{"formula": "orthorhombic Mg3ZnO4", "sg": "Imm2", "case": "(100)-oriented surface, 3.5 Å film", "xc": "mBEEF", "remark": "doubtful: it includes the strain energy of another functional's geometry", "surface energy per unit area [J m⁻²]": 1.19}
{"formula": "tetragonal Ti8In", "sg": "I4/mmm", "case": "(001)-oriented surface, 5.9 Å film", "xc": "r2SCAN meta-GGA", "surface energy per unit area [J m⁻²]": 1.81}
{"formula": "triclinic MnIr2Ni6", "sg": "P-1", "case": "(001)-oriented surface, 5.4 Å film", "xc": "MACE-MPA-0 (machine-learned potential)", "remark": "not the ground state", "surface energy per unit area [J m⁻²]": 2.49}
{"formula": "rhombohedral La2PTe", "sg": "R3m", "case": "(11-20)-oriented surface, 8.5 Å film", "xc": "r2SCAN+SOC", "remark": "doubtful: it includes the strain energy of another functional's geometry", "surface energy per unit area [J m⁻²]": 0.97}
{"formula": "Sc4Pd2Al", "sg": "R-3m", "case": "(0001) surface, 22.0 Å film", "xc": "MS-B86bl", "remark": "doubtful: the cell isn't fully relaxed", "surface energy per unit area [J m⁻²]": 0.93}
{"formula": "tetragonal RuPt2", "sg": "I4/mmm", "case": "(001)-oriented surface, 17.5 Å film", "xc": "r2SCAN+SOC", "surface energy per unit area [J m⁻²]": 1.79}
{"formula": "CrCuAl", "sg": "P4/nmm", "case": "(001) surface, 8.4 Å film", "xc": "r2SCAN meta-GGA", "surface energy per unit area [J m⁻²]": 1.93}
{"formula": "cubic HfPtNiIn", "sg": "F-43m", "case": "(110)-oriented surface, 9.0 Å film", "xc": "r2SCAN meta-GGA", "surface energy per unit area [J m⁻²]": 1.48}
{"formula": "orthorhombic LaCN2F", "sg": "Cmcm", "case": "(100)-oriented surface, 3.8 Å film", "xc": "r2SCAN+SOC", "remark": "doubtful: it includes the strain energy of another functional's geometry", "surface energy per unit area [J m⁻²]": 0.48}
{"formula": "tetragonal Na3SbS4", "sg": "P-421c", "case": "(100) surface, 10.6 Å film", "xc": "HSE06 hybrid DFT", "surface energy per unit area [J m⁻²]": 0.22}
{"formula": "tetragonal Y2Au2Bi", "sg": "P4/mbm", "case": "(100)-oriented surface, 11.8 Å film", "xc": "MS-PBEl", "remark": "doubtful: it includes the strain energy of another functional's geometry", "surface energy per unit area [J m⁻²]": 1.11}
{"formula": "TiIn2", "sg": "Cmmm", "case": "(010) surface, 13.1 Å film", "xc": "BEEF-vdW", "remark": "doubtful: it includes the strain energy of another functional's geometry", "surface energy per unit area [J m⁻²]": 0.89}